Calculations on CdTe (F-43m) with Sb replacing 3.12% of the Te atoms (4.5×10²⁰ cm⁻³) (neutral dopant repeated periodically, cell clamped at the dopant-free r2SCAN+rVV10 lattice, SO coupling ignored) with LAK on r²SCAN geometries (remark: not checked against measurements) yield a Sb p level center in the VB relative to the VBM of -0.27 eV, a bottom of the Sb p level in the valence band (above the valence band edge) of -0.42 eV, an antimony p band top in the valence band above the valence band edge of -0.14 eV, a percentage filling of the Sb-p level within the valence band of 98 % and a share on Sb of the Sb p level in the valence band of 29 %.